Simulation summary

Crystal	Symmetry	Case	Functional	Remark	Hole mass (harmonic mean over directions) [m_e]
InGaO3	R32	-1.2% biaxial strain parallel to (0001)	RPBE	doubtful	2.371